First-principles data

hexagonal NbVC2 (space group P-6m2, No. 187) was studied in rSCAN, where its density of states within about 0.2 eV of the Fermi level equals 0.554 states/eV per atom and its mean Fermi velocity equals 4.573 10⁵ m/s. B2 AlNi (space group Pm-3m, No. 221) (+1.5% shear deformation between [110] and [001]) was studied in DFT-PBE, where its density of states within about 0.2 eV of the Fermi level equals 0.417 states/eV per atom, its mean Fermi velocity equals 7.280 10⁵ m/s, its energy relative to the unstrained cell equals 0.967 meV/atom and its shear stress equals 1.729 GPa. Within DFT-r2SCAN, WGe2 (space group I4/mmm) is found to have a density of states within about 0.2 eV of the Fermi level of 0.203 states/eV per atom and a mean Fermi velocity of 4.673 10⁵ m/s. Within WC, trigonal Pt6GeSi2 (space group P31m, No. 157) (+1.5% (0001) biaxial strain) (remark: doubtful: the cell's symmetry or starting geometry may have kept it from a lower structure) is found to have a density of states within about 0.2 eV of the Fermi level of 0.181 states/eV per atom. Within DFT-r2SCAN, HfZrNbN3 (space group P3m1) (+0.8% biaxial strain in the (0001) plane) is found to have a density of states within about 0.2 eV of the Fermi level of 0.342 states/eV per atom, an energy relative to the unstrained cell of 1.977 meV/atom and a mean in-plane stress, positive in tension of 3.577 GPa. tetragonal Ru2WNb2Ta (space group P4mm, No. 99) was studied in DFT-PBEsol, where its density of states within about 0.2 eV of the Fermi level equals 0.819 states/eV per atom, its shear modulus (Hill average) equals 82.54 GPa, its Young's modulus (Hill average) equals 223.9 GPa, its elastic constant C11 equals 348.8 GPa, its elastic constant C12 equals 238.8 GPa and its elastic constant C13 equals 191.2 GPa. tetragonal FeZr2B2 (space group P4/mbm, No. 127) was studied in MS2, where its density of states within about 0.2 eV of the Fermi level equals 0.186 states/eV per atom and its largest spin moment on one atom equals 0.000 μB. hexagonal Ni5Lu (space group P6/mmm, No. 191) (+3.38% shear deformation between [0001] and [11-20]) was studied in RPBE, where its density of states within about 0.2 eV of the Fermi level equals 0.996 states/eV per atom, its spin polarisation near the Fermi level equals -39.90 % and its largest spin moment on one atom equals 0.389 μB.